* Hf(NMe2)4 adsorbed on bare Mo(110), coverage 0.89 per nm², intact: rev-vdW-DF2 minimum Hf-Mo distance between adsorbate Hf and surface Mo 2.96 Å